Computed values

Task: estimate the PBE result for TaZn2 in Fd-3m (-1% uniaxial strain along [111]).
Answer: density of states at the Fermi energy 0.388 states/eV per atom, energy relative to the unstrained structure 1.249 meV/atom and σ (uniaxial, tension positive) -2.422 GPa

Q: What does PBE give for manganese telluride (MnTe) in P6_3/mmc, #194 (at 4 GPa)?
A: The density of states at the Fermi energy is 0.914 states/eV per atom, the Fermi velocity averaged over the Fermi surface is 3.738 10⁵ m/s, the spin polarization near the Fermi level is -31.99 % and the maximum local spin moment is 3.509 μ_B.
In experiments on MnTe (NiAs type, P63/mmc) at ambient pressure, the ordered moment is 5 μB (for Mn).

Task: estimate the r2SCAN result for CaCu5 in P6/mmm.
Answer: density of states at the Fermi energy 0.392 states/eV per atom

Q: What does PBEsol give for PbIn9 in C2, #5 (on the lattice of PbSn9) (remark: doubtful)?
A: The density of states at the Fermi energy is 0.486 states/eV per atom.

Q: What does PW91 give for Hf3O in R-3c?
A: The density of states at the Fermi energy is 0.267 states/eV per atom.

Task: estimate the PBEsol result for Pb2CGe in R3m (+3.6% shear strain between [0001] and [1-100]).
Answer: density of states at the Fermi energy 0.254 states/eV per atom, energy relative to the unstrained structure 2.204 meV/atom and shear stress τ 0.754 GPa

Task: estimate the BLYP result for Ti2TaNbSi2Ge2 in Pmm2.
Answer: density of states at the Fermi energy 0.491 states/eV per atom

Task: estimate the PBE result for Al2PN in P-4m2, #115 (at 2 GPa).
Answer: density of states at the Fermi energy 0.093 states/eV per atom

Q: What does PBEsol give for TiInN2 in P4/mmm, #123 (on the lattice of HfTiN2)?
A: The density of states at the Fermi energy is 0.375 states/eV per atom, the Fermi velocity averaged over the Fermi surface is 4.768 10⁵ m/s, the Voigt–Reuss–Hill shear modulus is 127.5 GPa, the aggregate Young's modulus Y (VRH) is 332.6 GPa, the C11 is 454.1 GPa and the C12 is 177.6 GPa.

Task: estimate the r2SCAN result for Ni6BPb2 in P-62m.
Answer: density of states at the Fermi energy 0.491 states/eV per atom

Q: What does WC give for CrSn2 in P6422 (remark: not the ground state)?
A: The density of states at the Fermi energy is 0.805 states/eV per atom and the maximum local spin moment is 3.462 μ_B.

Task: estimate the rev-vdW-DF2 result for SnZnTe2 in Pmmn, #59 (at 4 GPa).
Answer: density of states at the Fermi energy 0.344 states/eV per atom

Q: What does r2SCAN give for Re2S3Se in P3m1?
A: The density of states at the Fermi energy is 0.714 states/eV per atom, the spin polarization near the Fermi level is 43.66 % and the maximum local spin moment is 0.624 μ_B.

Q: What does r2SCAN give for Fe4Co4CN in P4/mmm?
A: The density of states at the Fermi energy is 0.701 states/eV per atom, the spin polarization near the Fermi level is -71.64 % and the maximum local spin moment is 2.384 μ_B.

Task: estimate the revPBE result for delta-tungsten carbide.
Answer: density of states at the Fermi energy 0.140 states/eV per atom

Q: What does vdW-DF2 give for indium bismuthide (InBi) in Pmmn, #59?
A: The density of states at the Fermi energy is 0.566 states/eV per atom and the Fermi velocity averaged over the Fermi surface is 8.643 10⁵ m/s.